{"compound": "Pt6ZnSb (platinum zinc antimonide)", "space_group": "P4/mmm", "method": "DFT-r2SCAN", "remark": "metallic, and in good metals electrons carry most of the heat", "Pugh's ratio B/G": 3.38, "longitudinal sound velocity [km s⁻¹]": 4.16, "transverse acoustic velocity [km s⁻¹]": 1.92, "average sound velocity [km s⁻¹]": 2.16, "Debye temperature (ΘD) [K]": 257, "minimum phonon thermal conductivity [W/(m·K)]": 0.71}
{"compound": "Sc2Ti2Sn2O", "space_group": "I4/mmm", "method": "DFT-r2SCAN", "density of states at the Fermi energy [per eV per atom]": 0.55}
{"compound": "Y4GePTe2", "space_group": "P2/m", "method": "r²SCAN+rVV10", "density of states at the Fermi energy [per eV per atom]": 0.27}
{"compound": "intermetallic Sc2PtAg", "space_group": "P4/mmm", "method": "DFT-r2SCAN", "interband contribution to ε2 at 0.5 eV": 40, "interband contribution to ε2 at 0.75 eV": 15, "interband contribution to ε2 at 1 eV": 10, "interband contribution to ε2 at 1.25 eV": 8.6, "interband contribution to ε2 at 1.5 eV": 7.1, "interband contribution to ε2 at 2 eV": 5.9}
{"compound": "Pd2ZrSb", "space_group": "P63/mmc", "method": "DFT-r2SCAN", "Zr quadrupolar coupling constant CQ (absolute value) [MHz]": 8.05, "highest-frequency Zr NQR line [MHz]": 2.41, "EFG Vzz (Sb) [×10²¹ V/m²]": -0.44, "EFG asymmetry parameter η at the Sb site": 0.00, "Sb quadrupolar coupling constant CQ (absolute value) [MHz]": 5.74, "highest-frequency Sb NQR line [MHz]": 1.72}
{"compound": "K2HgZn2H6", "space_group": "P-1", "method": "DFT-r2SCAN", "m* of holes at 17° from the normal to (100) [m0]": 0.57, "hole effective mass along a direction 8° from [1−1−1] [m0]": 2.4, "hole effective mass along a direction 4° from [01−1] [m0]": 8.5}
{"compound": "Tm3Ir4Ge13 (thulium iridium germanide)", "space_group": "Pm-3n", "method": "DFT-r2SCAN", "mean Bader effective charge QB of Tm [e]": 1.70, "mean Bader effective charge QB of Ir [e]": -1.20, "mean Bader effective charge QB of Ge [e]": -0.02}
{"compound": "intermetallic Ag5ZnSn", "space_group": "P4/mmm", "method": "DFT-r2SCAN", "EFG Vzz (Zn) [×10²¹ V/m²]": 0.97, "EFG asymmetry parameter η at the Zn site": 0.00, "Zn quadrupolar coupling constant CQ (absolute value) [MHz]": 2.85, "highest-frequency Zn NQR line [MHz]": 0.854, "EFG Vzz (Sn) [×10²¹ V/m²]": -3.71, "EFG asymmetry parameter η at the Sn site": 0.00}